Relaxed structures from a DFT study of P on Ge's site next to Sb on Ge's site in Ge (Fd-3m)

They can include metastable forms and reference structures, such as a clean host or a free molecule. Learned potentials proposed many of the starting structures, and made any amorphous part.

A periodic cell (Ge214PSb), relaxed in HSE06:
216
Lattice="-16.9712 0.0001 0 -0.0001 16.9732 0 0 0 -16.9735" pbc="T T T"
P -16.96 9.89 -16.963
Ge -16.265 0.706 -16.268
Ge -10.611 0.701 -16.267
Ge -4.953 0.711 -16.269
Ge -13.431 3.529 -16.262
Ge -7.772 3.541 -16.267
Ge -2.121 3.537 -16.264
Ge -16.255 6.367 -16.258
Ge -10.6 6.361 -16.262
Ge -4.926 6.386 -16.267
Ge -13.438 9.186 -16.258
Ge -7.777 9.195 -16.268
Ge -10.608 12.022 -16.264
Ge -4.96 12.044 -16.276
Ge -13.457 14.828 -16.267
Ge -7.782 14.855 -16.269
Ge -2.142 14.862 -16.277
Ge -2.093 9.161 -16.234
Ge -16.232 11.994 -16.234
Ge -6.366 2.122 -14.852
Ge -0.706 2.121 -14.851
Ge -6.359 7.783 -14.856
Ge -9.192 10.607 -14.851
Ge -3.52 10.638 -14.877
Ge -0.737 13.422 -14.877
Ge -14.853 16.261 -14.856
Ge -9.193 16.268 -14.852
Ge -12.02 2.115 -14.848
Ge -14.847 4.944 -14.85
Ge -9.186 4.95 -14.848
Ge -3.531 4.951 -14.846
Ge -0.716 7.73 -14.803
Ge -12.015 7.777 -14.85
Ge -14.801 10.617 -14.803
Ge -12.022 13.433 -14.846
Ge -6.372 13.442 -14.849
Ge -3.54 16.274 -14.849
Ge -4.926 9.194 -13.459
Ge -16.264 14.828 -13.459
Ge -13.434 0.698 -13.436
Ge -7.779 0.708 -13.439
Ge -2.118 0.706 -13.436
Ge -16.259 3.529 -13.433
Ge -10.606 3.535 -13.437
Ge -4.95 3.535 -13.441
Ge -2.117 6.321 -13.393
Ge -13.434 6.364 -13.436
Ge -7.769 6.364 -13.436
Ge -16.256 9.185 -13.44
Ge -10.6 9.189 -13.433
Ge -13.391 12.018 -13.394
Ge -7.777 12.02 -13.436
Ge -2.118 12.02 -13.426
Ge -10.606 14.852 -13.442
Ge -4.951 14.853 -13.439
Ge -14.846 2.115 -12.022
Ge -9.192 2.121 -12.023
Ge -3.533 2.123 -12.025
Ge -12.02 4.95 -12.022
Ge -6.358 4.949 -12.021
Ge -0.699 4.922 -11.994
Ge -14.847 7.777 -12.017
Ge -9.186 7.776 -12.022
Ge -3.531 7.773 -12.023
Ge -11.992 10.6 -11.994
Ge -6.35 10.605 -12.034
Ge -0.697 10.598 -12.021
Ge -14.844 13.433 -12.023
Ge -9.194 13.435 -12.025
Ge -3.537 13.439 -12.024
Ge -12.02 16.261 -12.021
Ge -6.366 16.267 -12.025
Ge -0.703 16.252 -12.034
Ge -16.264 0.701 -10.613
Ge -10.608 0.707 -10.61
Ge -4.951 0.711 -10.614
Ge -13.435 3.535 -10.607
Ge -7.778 3.537 -10.61
Ge -2.121 3.521 -10.594
Ge -16.259 6.361 -10.602
Ge -10.606 6.364 -10.607
Ge -4.95 6.369 -10.607
Ge -13.431 9.189 -10.602
Ge -7.772 9.194 -10.613
Ge -2.121 9.192 -10.609
Ge -16.262 12.022 -10.609
Ge -10.592 12.023 -10.594
Ge -4.95 12.023 -10.611
Ge -13.439 14.852 -10.607
Ge -7.782 14.853 -10.614
Ge -2.121 14.852 -10.611
Ge -12.021 2.121 -9.194
Ge -6.364 2.124 -9.196
Ge -0.704 2.116 -9.188
Ge -14.846 4.95 -9.187
Ge -9.192 4.95 -9.194
Ge -3.533 4.952 -9.195
Ge -12.02 7.776 -9.188
Ge -6.366 7.779 -9.194
Ge -0.706 7.778 -9.193
Ge -14.848 10.607 -9.193
Ge -9.187 10.605 -9.189
Ge -3.536 10.608 -9.198
Ge -12.023 13.435 -9.195
Ge -6.37 13.438 -9.202
Ge -0.706 13.437 -9.198
Ge -14.849 16.268 -9.194
Ge -9.194 16.266 -9.196
Ge -3.536 16.272 -9.202
Ge -13.437 0.708 -7.781
Ge -7.781 0.71 -7.783
Ge -2.124 0.711 -7.784
Ge -16.264 3.541 -7.773
Ge -10.608 3.537 -7.78
Ge -4.951 3.542 -7.784
Ge -13.434 6.364 -7.77
Ge -7.779 6.367 -7.781
Ge -2.118 6.364 -7.778
Ge -16.265 9.195 -7.779
Ge -10.612 9.194 -7.773
Ge -4.953 9.196 -7.783
Ge -13.434 12.02 -7.779
Ge -7.782 12.026 -7.784
Ge -2.123 12.024 -7.785
Ge -16.266 14.855 -7.783
Ge -10.612 14.853 -7.784
Ge -4.958 14.86 -7.794
Ge -14.849 2.122 -6.367
Ge -9.194 2.124 -6.366
Ge -3.536 2.129 -6.371
Ge -12.019 4.949 -6.36
Ge -6.365 4.952 -6.367
Ge -0.703 4.962 -6.351
Ge -14.853 7.783 -6.36
Ge -9.193 7.779 -6.367
Ge -3.54 7.777 -6.373
Ge -12.032 10.605 -6.352
Ge -6.375 10.61 -6.376
Ge -0.71 10.611 -6.366
Ge -14.847 13.442 -6.373
Ge -9.2 13.438 -6.371
Ge -3.545 13.446 -6.386
Ge -12.023 16.267 -6.367
Ge -6.368 16.27 -6.369
Ge -0.708 16.276 -6.376
Ge -16.266 0.711 -4.954
Ge -10.612 0.711 -4.952
Ge -4.958 0.722 -4.959
Ge -13.439 3.535 -4.951
Ge -7.782 3.542 -4.952
Ge -2.121 3.539 -4.951
Ge -10.606 6.369 -4.951
Ge -4.951 6.366 -4.952
Ge -7.782 9.196 -4.954
Ge -2.142 9.204 -4.961
Ge -16.274 12.044 -4.961
Ge -10.609 12.023 -4.951
Ge -4.98 12.05 -4.981
Ge -13.437 14.853 -4.952
Ge -7.793 14.86 -4.959
Ge -2.148 14.881 -4.981
Ge -16.264 6.386 -4.927
Ge -13.457 9.194 -4.928
Ge -3.589 10.622 -3.589
Ge -0.721 13.49 -3.589
Ge -12.023 2.123 -3.534
Ge -6.37 2.13 -3.537
Ge -0.706 2.125 -3.536
Ge -14.844 4.951 -3.532
Ge -9.194 4.953 -3.534
Ge -3.537 4.951 -3.538
Ge -12.022 7.774 -3.532
Ge -6.372 7.777 -3.541
Ge -0.737 7.805 -3.521
Ge -14.875 10.638 -3.521
Ge -9.196 10.608 -3.537
Ge -12.022 13.439 -3.538
Ge -6.385 13.446 -3.545
Ge -14.847 16.274 -3.541
Ge -9.2 16.272 -3.537
Ge -3.545 16.287 -3.545
Ge -13.434 0.706 -2.119
Ge -7.782 0.711 -2.125
Ge -2.122 0.712 -2.123
Ge -16.262 3.537 -2.121
Ge -10.592 3.522 -2.122
Ge -4.95 3.539 -2.122
Ge -13.391 6.321 -2.117
Ge -7.777 6.364 -2.119
Ge -2.118 6.354 -2.119
Ge -16.232 9.162 -2.093
Ge -10.608 9.192 -2.121
Ge -4.96 9.204 -2.143
Ge -13.424 12.02 -2.119
Ge -7.784 12.024 -2.123
Ge -16.274 14.862 -2.143
Ge -10.609 14.852 -2.122
Ge -4.98 14.882 -2.149
Sb -1.952 11.853 -1.952
Ge -14.848 2.121 -0.706
Ge -9.187 2.116 -0.704
Ge -3.536 2.125 -0.707
Ge -11.992 4.922 -0.699
Ge -0.697 4.949 -0.697
Ge -6.35 4.962 -0.704
Ge -14.801 7.73 -0.716
Ge -9.192 7.778 -0.706
Ge -3.52 7.805 -0.737
Ge -12.02 10.598 -0.697
Ge -6.365 10.612 -0.711
Ge -14.875 13.422 -0.737
Ge -9.196 13.438 -0.707
Ge -3.589 13.49 -0.721
Ge -12.032 16.253 -0.704
Ge -6.375 16.277 -0.709
Ge -0.71 16.267 -0.711

A periodic cell (Ge214PSb, charge +1, net moment 1 μB), relaxed in HSE06:
216
Lattice="-16.9712 0.0001 0 -0.0001 16.9732 0 0 0 -16.9735" pbc="T T T"
Ge -10.605 0.708 -16.263
Ge -4.972 0.705 -16.256
Ge -13.454 3.518 -16.265
Ge -7.782 3.539 -16.268
Ge -2.119 3.558 -16.256
Ge -16.263 6.367 -16.265
Ge -10.612 6.358 -16.267
Ge -4.953 6.368 -16.268
Ge -13.429 9.186 -16.264
Ge -7.772 9.199 -16.268
Ge -2.122 9.192 -16.263
Ge -16.252 11.996 -16.254
Ge -10.599 12.016 -16.264
Ge -4.932 12.042 -16.265
Ge -13.409 14.839 -16.254
Ge -7.781 14.851 -16.265
Ge -16.22 0.648 -16.222
Ge -2.062 14.808 -16.222
Ge -12.022 2.119 -14.852
Ge -0.725 2.093 -14.868
Ge -14.853 4.948 -14.854
Ge -9.195 4.951 -14.852
Ge -6.365 7.781 -14.852
Ge -3.533 10.609 -14.852
Ge -6.361 13.44 -14.854
Ge -3.507 16.284 -14.868
Ge -6.376 2.127 -14.841
Ge -3.541 4.962 -14.841
Ge -12.018 7.773 -14.849
Ge -0.707 7.779 -14.85
Ge -14.838 10.59 -14.839
Ge -9.186 10.605 -14.849
Ge -12.004 13.425 -14.84
Ge -0.67 13.395 -14.81
Ge -14.808 16.229 -14.81
Ge -9.193 16.266 -14.85
Ge -16.263 3.518 -13.456
Ge -4.932 14.85 -13.456
Ge -13.418 0.708 -13.419
Ge -7.784 0.707 -13.433
Ge -2.121 0.707 -13.42
Ge -10.609 3.537 -13.44
Ge -4.953 3.538 -13.435
Ge -13.435 6.36 -13.437
Ge -7.781 6.367 -13.441
Ge -2.121 6.37 -13.433
Ge -16.262 9.185 -13.431
Ge -10.605 9.192 -13.437
Ge -4.951 9.196 -13.44
Ge -13.43 12.017 -13.432
Ge -7.774 12.022 -13.437
Ge -2.122 12.005 -13.419
Ge -16.252 14.839 -13.41
Ge -10.599 14.849 -13.431
Ge -14.85 2.119 -12.024
Ge -9.198 2.122 -12.024
Ge -3.541 2.127 -12.018
Ge -12.021 4.949 -12.023
Ge -0.708 4.94 -12.035
Ge -6.369 4.955 -12.026
Ge -14.847 7.773 -12.02
Ge -9.193 7.779 -12.023
Ge -3.536 7.785 -12.024
Ge -12.017 10.604 -12.019
Ge -6.362 10.608 -12.023
Ge -0.701 10.599 -12.014
Ge -14.838 13.425 -12.005
Ge -9.186 13.435 -12.02
Ge -3.533 13.437 -12.024
Ge -12.012 16.26 -12.014
Ge -6.354 16.266 -12.035
Ge -0.703 16.262 -12.014
Ge -16.261 0.708 -10.606
Ge -10.608 0.708 -10.609
Ge -4.953 0.708 -10.61
Ge -13.438 3.537 -10.611
Ge -7.784 3.54 -10.615
Ge -2.122 3.539 -10.61
Ge -16.266 6.358 -10.613
Ge -10.609 6.366 -10.61
Ge -4.954 6.371 -10.615
Ge -13.435 9.192 -10.606
Ge -7.78 9.195 -10.61
Ge -2.122 9.195 -10.609
Ge -16.262 12.016 -10.6
Ge -10.605 12.023 -10.606
Ge -4.951 12.026 -10.611
Ge -13.429 14.849 -10.6
Ge -2.122 14.849 -10.606
Ge -7.772 14.853 -10.613
Ge -12.022 2.122 -9.199
Ge -6.373 2.124 -9.203
Ge -0.706 2.125 -9.198
Ge -14.85 4.951 -9.196
Ge -9.196 4.953 -9.197
Ge -3.538 4.959 -9.203
Ge -12.021 7.779 -9.194
Ge -6.366 7.782 -9.197
Ge -0.705 7.787 -9.202
Ge -14.847 10.605 -9.187
Ge -9.193 10.608 -9.194
Ge -3.536 10.609 -9.199
Ge -12.018 13.435 -9.187
Ge -6.365 13.438 -9.196
Ge -0.707 13.435 -9.194
Ge -14.848 16.266 -9.194
Ge -9.201 16.264 -9.202
Ge -3.539 16.265 -9.198
Ge -13.431 0.707 -7.785
Ge -7.797 0.713 -7.798
Ge -2.124 0.71 -7.791
Ge -16.266 3.539 -7.783
Ge -10.613 3.54 -7.785
Ge -4.96 3.546 -7.795
Ge -13.439 6.367 -7.782
Ge -7.783 6.37 -7.784
Ge -2.127 6.383 -7.798
Ge -16.266 9.199 -7.773
Ge -10.609 9.196 -7.781
Ge -4.954 9.2 -7.785
Ge -13.435 12.022 -7.775
Ge -7.781 12.026 -7.782
Ge -2.121 12.018 -7.785
Ge -16.263 14.851 -7.782
Ge -10.612 14.853 -7.773
Ge -4.953 14.854 -7.783
Ge -14.839 2.127 -6.376
Ge -9.202 2.124 -6.373
Ge -3.543 2.13 -6.39
Ge -12.024 4.955 -6.369
Ge -6.37 4.956 -6.37
Ge -0.708 4.978 -6.393
Ge -14.85 7.781 -6.365
Ge -9.196 7.782 -6.367
Ge -3.538 7.789 -6.373
Ge -12.021 10.608 -6.363
Ge -6.369 10.611 -6.369
Ge -0.708 10.62 -6.354
Ge -14.853 13.44 -6.362
Ge -9.195 13.438 -6.365
Ge -3.541 13.427 -6.376
Ge -12.033 16.266 -6.354
Ge -6.392 16.267 -6.393
Ge -0.711 16.27 -6.377
Ge -16.254 0.705 -4.973
Ge -10.609 0.708 -4.953
Ge -5 0.739 -5
Ge -13.433 3.539 -4.953
Ge -7.794 3.546 -4.961
Ge -2.153 3.585 -5
Ge -16.266 6.368 -4.953
Ge -10.613 6.371 -4.955
Ge -4.96 6.381 -4.961
Ge -13.438 9.196 -4.952
Ge -7.784 9.2 -4.955
Ge -2.122 9.195 -4.953
Ge -10.61 12.026 -4.952
Ge -4.953 12.021 -4.953
Ge -2.119 14.842 -4.973
Ge -7.782 14.853 -4.953
Ge -16.263 12.042 -4.932
Ge -13.454 14.851 -4.932
Ge -0.653 2.232 -3.647
Ge -3.647 16.211 -3.647
Ge -12.017 2.127 -3.541
Ge -6.389 2.129 -3.544
Ge -14.839 4.962 -3.541
Ge -9.202 4.959 -3.539
Ge -3.543 4.975 -3.544
Ge -12.023 7.785 -3.537
Ge -6.373 7.789 -3.539
Ge -0.706 7.783 -3.54
Ge -14.85 10.609 -3.533
Ge -9.198 10.609 -3.537
Ge -3.541 10.603 -3.541
Ge -12.022 13.437 -3.533
Ge -6.376 13.426 -3.541
Ge -0.725 13.453 -3.508
Ge -14.866 16.284 -3.508
Ge -9.197 16.265 -3.54
Ge -5 3.586 -2.154
Ge -13.418 0.707 -2.122
Ge -7.79 0.71 -2.124
Sb -2.112 0.697 -2.112
Ge -10.609 3.539 -2.122
Ge -16.254 3.558 -2.12
Ge -13.431 6.37 -2.121
Ge -7.797 6.384 -2.127
Ge -2.124 6.376 -2.124
Ge -16.261 9.192 -2.122
Ge -10.608 9.195 -2.122
Ge -4.953 9.195 -2.122
Ge -13.418 12.005 -2.122
Ge -7.784 12.018 -2.121
Ge -2.121 12.006 -2.121
Ge -16.22 14.808 -2.062
Ge -10.605 14.849 -2.122
Ge -4.973 14.842 -2.12
Ge -14.866 2.093 -0.725
Ge -9.197 2.125 -0.706
Ge -3.647 2.233 -0.652
Ge -12.033 4.94 -0.707
Ge -6.392 4.978 -0.708
Ge -0.711 4.962 -0.711
Ge -14.848 7.779 -0.707
Ge -9.201 7.788 -0.705
Ge -3.539 7.783 -0.706
Ge -12.012 10.599 -0.701
Ge -6.354 10.62 -0.708
Ge -0.703 10.6 -0.703
Ge -14.808 13.395 -0.67
Ge -9.193 13.435 -0.707
Ge -3.507 13.453 -0.725
Ge -12.013 16.262 -0.703
Ge -6.376 16.27 -0.711
P -0.511 16.069 -0.51

A periodic cell (Ge214PSb, charge +2), relaxed in HSE06:
216
Lattice="-16.9712 0.0001 0 -0.0001 16.9732 0 0 0 -16.9735" pbc="T T T"
Ge -16.26 0.71 -16.266
Ge -10.611 0.703 -16.268
Ge -4.953 0.709 -16.267
Ge -13.424 3.525 -16.27
Ge -7.784 3.531 -16.265
Ge -2.122 3.521 -16.266
Ge -16.228 6.32 -16.285
Ge -10.605 6.362 -16.267
Ge -13.41 9.192 -16.265
Ge -7.793 9.194 -16.266
Sb -2.108 9.207 -16.28
Ge -16.251 12.036 -16.275
Ge -10.604 12.027 -16.266
Ge -4.995 12.059 -16.285
Ge -13.438 14.849 -16.26
Ge -7.789 14.863 -16.27
Ge -2.123 14.877 -16.265
Ge -4.972 6.343 -16.242
Ge -12.016 2.117 -14.85
Ge -6.368 2.12 -14.852
Ge -9.195 4.947 -14.852
Ge -3.534 4.932 -14.853
Ge -6.382 7.781 -14.853
Ge -14.842 10.588 -14.863
Ge -12.017 13.439 -14.853
Ge -0.728 13.445 -14.863
Ge -14.848 16.27 -14.853
Ge -9.198 16.271 -14.85
Ge -0.704 2.117 -14.849
Ge -14.826 4.928 -14.841
Ge -0.583 7.683 -14.755
Ge -12.01 7.773 -14.845
Ge -9.197 10.612 -14.849
Ge -3.633 10.733 -14.755
Ge -6.387 13.461 -14.841
Ge -3.543 16.277 -14.845
Ge -13.433 0.707 -13.436
Ge -7.781 0.708 -13.436
Ge -2.12 0.709 -13.434
Ge -16.261 3.529 -13.436
Ge -10.606 3.533 -13.436
Ge -4.956 3.53 -13.432
Ge -2.146 6.342 -13.415
Ge -13.426 6.361 -13.434
Ge -7.785 6.359 -13.432
Ge -16.228 9.212 -13.392
Ge -10.605 9.195 -13.434
Ge -4.972 9.169 -13.415
Ge -13.441 12.033 -13.445
Ge -7.785 12.025 -13.436
Ge -2.103 12.059 -13.392
Ge -16.254 14.846 -13.445
Ge -10.607 14.854 -13.436
Ge -4.954 14.861 -13.434
Ge -14.846 2.119 -12.02
Ge -9.193 2.122 -12.021
Ge -3.535 2.12 -12.02
Ge -12.017 4.946 -12.019
Ge -6.366 4.948 -12.021
Ge -0.697 4.941 -12.013
Ge -14.826 7.769 -12
Ge -9.195 7.78 -12.019
Ge -3.534 7.781 -12.005
Ge -12.026 10.608 -12.029
Ge -6.374 10.618 -12.013
Ge -0.707 10.608 -12.001
Ge -14.849 13.438 -12.021
Ge -9.195 13.441 -12.02
Ge -3.547 13.461 -12
Ge -12.02 16.267 -12.021
Ge -6.369 16.271 -12.019
Ge -0.708 16.261 -12.029
Ge -16.262 0.704 -10.611
Ge -10.606 0.708 -10.608
Ge -4.952 0.708 -10.606
Ge -13.433 3.534 -10.607
Ge -7.78 3.534 -10.607
Ge -2.123 3.53 -10.603
Ge -16.261 6.363 -10.602
Ge -10.606 6.363 -10.606
Ge -4.956 6.359 -10.602
Ge -13.424 9.197 -10.598
Ge -7.784 9.192 -10.603
Ge -2.122 9.194 -10.594
Ge -16.258 12.029 -10.601
Ge -10.611 12.025 -10.611
Ge -4.952 12.025 -10.602
Ge -13.433 14.854 -10.608
Ge -7.78 14.854 -10.607
Ge -2.118 14.863 -10.598
Ge -12.019 2.122 -9.194
Ge -6.366 2.121 -9.194
Ge -0.704 2.118 -9.19
Ge -14.846 4.948 -9.191
Ge -9.193 4.949 -9.194
Ge -3.535 4.947 -9.192
Ge -12.016 7.778 -9.189
Ge -6.368 7.78 -9.192
Ge -0.704 7.776 -9.19
Ge -14.845 10.609 -9.192
Ge -9.197 10.611 -9.19
Ge -3.539 10.612 -9.189
Ge -12.019 13.439 -9.195
Ge -6.367 13.441 -9.191
Ge -0.706 13.442 -9.192
Ge -14.848 16.268 -9.195
Ge -9.193 16.268 -9.194
Ge -3.537 16.271 -9.189
Ge -13.434 0.709 -7.781
Ge -7.779 0.708 -7.78
Ge -2.12 0.703 -7.775
Ge -16.262 3.539 -7.776
Ge -10.606 3.535 -7.78
Ge -4.952 3.533 -7.781
Ge -13.433 6.363 -7.779
Ge -7.781 6.363 -7.781
Ge -2.12 6.362 -7.781
Ge -16.26 9.194 -7.783
Ge -10.611 9.195 -7.775
Ge -4.953 9.195 -7.781
Ge -13.432 12.025 -7.782
Ge -7.775 12.025 -7.776
Ge -2.122 12.027 -7.783
Ge -16.262 14.856 -7.782
Ge -10.605 14.853 -7.781
Ge -4.952 14.854 -7.779
Ge -14.848 2.123 -6.367
Ge -9.193 2.122 -6.367
Ge -3.537 2.117 -6.37
Ge -12.02 4.949 -6.366
Ge -6.368 4.946 -6.37
Ge -0.707 4.956 -6.36
Ge -14.848 7.781 -6.369
Ge -9.198 7.778 -6.37
Ge -3.543 7.772 -6.376
Ge -12.025 10.613 -6.361
Ge -6.358 10.608 -6.36
Ge -0.704 10.611 -6.377
Ge -14.84 13.447 -6.375
Ge -9.192 13.439 -6.367
Ge -3.534 13.439 -6.369
Ge -12.018 16.269 -6.368
Ge -6.366 16.267 -6.366
Ge -0.703 16.262 -6.361
Ge -16.262 0.71 -4.955
Ge -10.605 0.709 -4.952
Ge -4.952 0.707 -4.953
Ge -13.433 3.535 -4.953
Ge -7.78 3.534 -4.953
Ge -2.118 3.525 -4.962
Ge -10.607 6.363 -4.953
Ge -4.953 6.361 -4.96
Ge -7.789 9.197 -4.962
Ge -2.123 9.192 -4.976
Ge -16.259 12.028 -4.972
Ge -10.605 12.025 -4.955
Ge -13.431 14.856 -4.955
Ge -7.779 14.854 -4.953
Ge -16.254 6.373 -4.945
Ge -13.438 9.187 -4.948
Ge -4.942 12.033 -4.945
Ge -2.128 14.849 -4.948
Ge -3.546 4.928 -3.56
Ge -6.387 7.769 -3.56
Ge -12.019 2.123 -3.538
Ge -6.367 2.119 -3.54
Ge -0.706 2.119 -3.541
Ge -14.849 4.949 -3.537
Ge -9.195 4.948 -3.54
Ge -12.017 7.781 -3.538
Ge -0.727 7.79 -3.544
Ge -14.84 10.641 -3.546
Ge -9.195 10.609 -3.541
Ge -3.525 10.588 -3.544
Ge -12.012 13.447 -3.546
Ge -6.366 13.438 -3.537
Ge -0.675 13.447 -3.546
Ge -14.84 16.276 -3.546
Ge -9.192 16.268 -3.538
Ge -3.534 16.27 -3.538
Ge -2.103 6.32 -2.158
Ge -4.995 9.212 -2.158
Ge -13.432 0.71 -2.124
Ge -7.775 0.704 -2.124
Ge -2.121 0.71 -2.126
Ge -16.258 3.528 -2.128
Ge -10.61 3.539 -2.124
Ge -4.952 3.529 -2.124
Ge -13.441 6.373 -2.132
Ge -7.785 6.363 -2.124
Ge -16.251 9.202 -2.135
Ge -10.604 9.194 -2.126
Ge -13.414 12.028 -2.127
Ge -7.786 12.029 -2.128
Ge -2.113 12.036 -2.135
Ge -4.942 14.846 -2.132
Ge -16.259 14.873 -2.127
Ge -10.605 14.856 -2.124
Ge -3.632 7.683 -0.832
P -0.633 10.682 -0.781
Ge -14.845 2.12 -0.708
Ge -9.197 2.118 -0.71
Ge -3.539 2.117 -0.711
Ge -6.374 4.941 -0.717
Ge -0.707 4.928 -0.707
Ge -12.026 4.957 -0.707
Ge -14.842 7.79 -0.687
Ge -9.197 7.776 -0.711
Ge -12.01 10.611 -0.71
Ge -6.387 10.608 -0.707
Ge -14.84 13.447 -0.74
Ge -9.195 13.442 -0.708
Ge -3.525 13.445 -0.687
Ge -12.025 16.262 -0.712
Ge -6.358 16.261 -0.707
Ge -0.704 16.278 -0.71
